Simulation summary

Within r2SCAN meta-GGA, AgCuCdSiS4 (space group I-4) is found to have a bulk/shear modulus ratio of 3.13, a v_l of 4.83 km/s, a transverse elastic wave velocity v_t of 2.29 km/s, a mean sound velocity v_m of 2.57 km/s, a Debye temperature of 280 K and a κ_min of 0.70 W/mK. Within r2SCAN with spin–orbit coupling, LiTaO3 (lithium tantalate) (space group Pnma) is found to have a spin-splitting energy ΔE (VB) of 0.00 meV, a k-linear spin-splitting coefficient of the valence band of 0.00 eV Å, a conduction-band spin splitting of 0.00 meV and a conduction-band spin-splitting coefficient α of 0.00 eV Å. Within r2SCAN meta-GGA, ErCo4B4 (space group P42/nmc) is found to have an intraband plasma frequency of 2.11 eV, a root-mean-square Fermi velocity of 2.15 ×10⁵ m/s, a resistivity–mean free path product (ρλ) of 27.3 ×10⁻¹⁶ Ω m², a lowest plasma frequency ω_p of 1.31 eV, a plasma frequency along the direction where it is highest of 2.41 eV and a figure of merit ρλ along the optimal transport axis of 21.9 ×10⁻¹⁶ Ω m². Within r2SCAN meta-GGA, GaIr5Sc6 (space group Immm) is found to have an unscreened Drude plasma frequency ħω_p of 2.69 eV, a lowest principal unscreened plasma frequency of 2.59 eV, a lowest-energy plasmon of 13.06 eV, a Q_LSP (−ε′/ε″) at 633 nm of 0.69, a solar energy absorption of an opaque layer of 38 % and a T_lum (film thickness 10 nm) of 43 %. Within r2SCAN meta-GGA, ordered ZrCuSiAs0.5P0.5 (space group P4mm) is found to have a Re(ε) at 633 nm of 7.7 and an imaginary part of the dielectric function at 633 nm of 20. PtIrFeV (space group Pmmm) was studied in r2SCAN meta-GGA, where its small-sphere absorption in water over the 400–700 nm range equals 7.3 μm²/μm³ and its small-sphere absorption in water over the 700–1350 nm range equals 2.8 μm²/μm³. Within r2SCAN meta-GGA, ordered ScIn0.5Al0.5 (space group I4/mmm) is found to have an unscreened Drude plasma frequency ħω_p of 3.79 eV, a lowest-energy plasmon of 13.46 eV, a solar energy absorption of an opaque layer of 47 %, a T_lum (film thickness 10 nm) of 27 %, a spectral extent of optical hyperbolicity of 0.00 eV and a ⟨ε_2^inter⟩ (800–2500 nm) of 24. ordered K1.5Li0.5ZnH4 (space group P-3m1) was studied in r2SCAN meta-GGA, where its heat of formation equals -0.3 eV per atom.